{"formula": "LiNbS3 (lithium niobium sulfide)", "sg": "R-3", "case": "(11-20) facet, film 6.1 angstroms in thickness", "xc": "DFT (PBEsol)", "E_surf [J/m2]": 0.37}
{"formula": "Ga4As3N", "sg": "P-43m", "xc": "RPBE", "mixing energy relative to GaN and GaAs in the F-43m structure [meV per atom]": 199}